Simulation summary

| Compound | Symmetry | System | Theory | Remark | Result |
|---|---|---|---|---|---|
| FeSi-type ruthenium monosilicide | - | Se replacing Ru, on 1 of 16 sublattice sites | PET-OMat-S (machine-learned potential) | - | ΔE_sub 3.29 eV |
| Li2CaZrAs4 | P4mm | Mg replacing Li, with 25% magnesium | rev-vdW-DF2 | - | density of states within about 0.4 eV of the Fermi energy 0.255 states/eV per atom |
| InGa2N2As | P3m1 | (11-20) slab, 5.3 Å thin film | DFT-r2SCAN | - | E_surf 0.81 J/m^2 |
| Be2CuGaSe4 | I-42m | - | DFT-HSE06 | - | formation enthalpy -0.76 eV per atom |
| Cs5CuSb2 | R-3m | neutral Sb vacancy, 32-atom cell, from the pure elements | SevenNet-0 (machine-learned potential) | - | formation energy 1.69 eV |
| HfSn2PtSe8 | Cm | two-dimensional structure, 2-layer-thick film | HSE06+D3 | - | computed minimum direct energy gap 1.777 eV |
| Sr2Bi2O5 | P2_1/c | Cd replacing Bi, on 1 of 8 sublattice sites | DFT-HSE06 | doubtful: a missing or small moment may come from starting with too little spin, or none | ΔE_sub 2.32 eV |
| Au5Cu | P-62m | (10-10) slab, 12.7 Å thin film | r2SCAN-L | - | computed band gap 0.00 eV |
| BiSF | Pnma | two-dimensional structure, 2-layer-thick film | HSE06+D3(BJ) | - | computed minimum direct energy gap 2.932 eV |
| Mg8Au2Cu4AlGa | P2/m | - | DFT-PBEsol | doubtful: the cell and its end members may not have kept one structure | mixing energy relative to Mg4AuCu2Ga and Mg4AuCu2Al in the R-3m structure -0.287 meV atom⁻¹ |
| SrHfPd2 | P4/mmm | (110) slab, 7.2 Å thin film | optB88-vdW | - | density of states within about 0.2 eV of the Fermi energy 0.563 states/eV per atom |
| Pt12SnPb3 | Im-3m | - | DFT-r2SCAN | - | mixing energy relative to Pt3Sn and Pt3Pb in the Pm-3m structure 0.904 meV atom⁻¹ |